Calculated properties

With DFT (PBEsol), we obtain for Ga4Bi2SeS (space group I-4m2, no. 119) a density of states within about 0.2 eV of the Fermi level of 0.315 states/eV per atom.

With r2SCAN meta-GGA, we obtain for InB5P3As3 (space group Cm, no. 8) ([100], [010] shear strain component = +4.5%) a mean distance to the nearest neighbour of 2.041 Å, a shortest distance from As to its first shell of neighbours of 2.010 Å and a longest distance from As to its first shell of neighbours of 2.498 Å.

Calculations on 2H-niobium diselenide (uniaxial strain ε = +1% along [11-20]) with vdW-DF3-opt1 yield a calculated band gap of 0.00 eV. Experimentally, unstrained NbSe2 (P63/mmc) has a band gap of 0 eV (a metal, no gap).

Calculations on Cr3Al2B2 (space group Cmmm) (+2% biaxial strain in the (001) plane) with r2SCAN meta-GGA (remark: not the ground state) yield a net moment of 0.54 μB/atom.

Calculations on LiScTe2 (space group Imm2, no. 44) with DFT (PBEsol) yield a volume of 24.7 Å³/atom.

Calculations on CoAg (space group P4/nmm, no. 129) with EAM (force field) yield a bulk modulus of 135 GPa.

With DFT-LDA, we obtain for AsOI (space group P-1, no. 2) a hole mass (harmonic mean over directions) of 1.322 m_e.

With N12, we obtain for Rh6CoCuGa8 (space group I4/mmm, no. 139) (remark: doubtful: it includes the strain energy of another functional's geometry) an energy of formation of -0.68 eV/atom.

Calculations on Co4In3Sn2Sb (space group P3m1, no. 156) with PET-OMat-S (machine-learned potential) yield a volume of 19.0 Å³/atom.

Calculations on beryllium telluride (BeTe) (space group P-3m1, no. 164) with DFT-LDA yield a mean electron mass of 0.45 m_e.

With HSE06 hybrid DFT, we obtain for Fe6O (space group P-31m, no. 162) a net moment of 2.59 μB/atom.

With MS-PBEl, we obtain for Ir7Al3 (space group C2/m, no. 12) ((010) biaxial strain, ε = -1%) a density of states within about 0.2 eV of the Fermi level of 0.481 states/eV per atom.

Calculations on WFe2Ni (space group P4/mmm, no. 123) ((001) biaxial strain, ε = -1.6%) with DFT-LDA (remark: doubtful) yield an energy relative to the unstrained cell of 7.703 meV/atom and a mean in-plane stress, positive in tension of -7.079 GPa.

With r2SCAN meta-GGA, we obtain for ScSb (space group P4/mmm) a density of states within about 0.2 eV of the Fermi level of 1.088 states/eV per atom and a mean Fermi velocity of 3.158 10⁵ m/s.

With DD-r2SCANH+SOC, we obtain for CuAlS2 (space group R-3m) a calculated smallest direct gap of 3.541 eV. Experiment gives CuAlS2 (chalcopyrite, I-42d) a band gap of 3.5 eV (298 K).

Calculations on C30H36Br2N2O4 (space group P-1, no. 2) with HSE06+D3(BJ) (remark: doubtful) yield a mean electron mass of 4.90 m_e.

Calculations on Y2ZnSnN4 (space group Pm, no. 6) with PET-OMAD-S (machine-learned potential) yield a shear modulus (Hill average) of 31.13 GPa, a Young's modulus (Hill average) of 83.90 GPa, a Poisson's ratio (Hill average) of 0.347, a longitudinal speed of sound in a polycrystal of 4.886 km/s, a transverse speed of sound in a polycrystal of 2.362 km/s and an elastic Debye temperature of 316.7 K.

With PET-OMat-S (machine-learned potential), we obtain for Sr2CoIn2O6 (space group C2/m) (remark: without LO-TO splitting) a top optical phonon of 615 cm-1.

Calculations on BeAsP (space group Pna21) with GLLB-SC yield a calculated smallest direct gap of 2.436 eV.

Calculations on NbFeBC (space group P4/nmm, no. 129) with DFT (PBEsol) yield an energy of formation of -0.32 eV/atom.

Calculations on FeGa4 (space group P4/mmm, no. 123) with PET-OMat-S (machine-learned potential) yield a bulk modulus of 77 GPa.

Calculations on MgHgTe2 (space group Amm2, no. 38) with HSE06 hybrid DFT yield a calculated band gap of 1.17 eV.

Calculations on Cr2NiB2 (space group Immm) with r2SCAN+rVV10 (remark: doubtful: it includes the strain energy of another functional's geometry) yield an energy of formation of -0.28 eV/atom.

With DFT (PBEsol), we obtain for Li2CdSiS2Se2 (space group Fmm2, no. 42) (remark: doubtful) a hole mass (harmonic mean over directions) of 0.957 m_e.